## bare (110)-oriented molybdenum surface, surface Mo atom (bonded to 10 Mo, and to O of the adsorbate; level with the adsorbate-free surface's top heavy atom; one of 3 alike) beside intact adsorbed HCOOH, areal coverage of 0.89 per square nanometer
RPBE ΔSCF on r2SCAN+rVV10 geometries results
Mo 3d5/2 XPS peak position on a Fermi-referenced binding-energy scale calibrated with one measured line: 227.83 eV
binding energy offset of the molybdenum 3d5/2 photoemission peak from the substrate's own peak: -0.07 eV